Calculated properties

DFT-r2SCAN gives ScGaO2 in P21/c an atomic volume of 13.4 Å³/atom.